First-principles data

At the HISS level, a (001) film of Au2Cu3Al2 (about 13 Å thick (on the ordered crystal's own axes), with Si for the outermost Al) shows a DOS near EF (about ±0.2 eV) of 0.324 states/eV per atom.
At the PBEsol level, HfRhNiZn(100) surface (I-4m2, #119) (4.0 Å film) shows a DOS near EF (about ±0.2 eV) of 0.690 states/eV per atom.
According to PBEsol, a (001) film of Rh2B (about 8 Å thick, with Pd for the outermost Rh) has a DOS near EF (about ±0.2 eV) of 0.702 states/eV per atom.
According to vdW-DF3-opt1, Nb5Mn4Ru(110) surface (P4/mmm, #123) (8.6 Å film) (remark: doubtful) has a DOS near EF (about ±0.2 eV) of 0.884 states/eV per atom.
At the r2SCAN level, EuCdSn(10-10) surface (P6_3mc, #186) (16.9 Å film) (remark: doubtful) shows a DOS near EF (about ±0.2 eV) of 1.929 states/eV per atom.
According to r2SCAN, TiV2C2(11-20) surface (R-3m, #166) (7.3 Å film) has a DOS near EF (about ±0.2 eV) of 0.586 states/eV per atom.
According to v2-sregTM, the (100) surface of MgPd7Sb2As2 (C2/m) (8.1 Å film) has a DOS near EF (about ±0.2 eV) of 0.389 states/eV per atom.
At the r2SCAN+D3(BJ)-ATM level, the (010) surface of Hf6C5O (C2/m) (4.9 Å film) shows a DOS near EF (about ±0.2 eV) of 0.602 states/eV per atom.
According to PBEsol, Hf5Fe4Zn(110) surface (P4/mmm, #123) (8.8 Å film) has a DOS near EF (about ±0.2 eV) of 0.928 states/eV per atom.
At the N12-SX level, the (100) surface of LaIrPtSi2 (P4/nmm) (6.3 Å film) shows a DOS near EF (about ±0.2 eV) of 0.403 states/eV per atom.
According to r2SCAN, V11Ru(001) surface (Immm, #71) (12.5 Å film) has a DOS near EF (about ±0.2 eV) of 1.258 states/eV per atom.
At the r2SCAN+SOC level, Au5Ag4Ge (P4/mmm) shows a DOS near EF (about ±0.2 eV) of 0.310 states/eV per atom.
According to HISS, BaRhPdSb2 (P4/nmm) has a DOS near EF (about ±0.2 eV) of 0.386 states/eV per atom.
At the PBEsol level, the (10-10) surface of ZrTiGe (P-62m) (18.3 Å film) shows a DOS near EF (about ±0.2 eV) of 0.846 states/eV per atom.
At the r2SCAN level, SrScPt2Ga2 (P-3m1) shows a DOS near EF (about ±0.2 eV) of 0.533 states/eV per atom.
According to PBEsol, TaCu2Al(110) surface (P4mm, #99) (8.0 Å film) has a DOS near EF (about ±0.2 eV) of 0.613 states/eV per atom.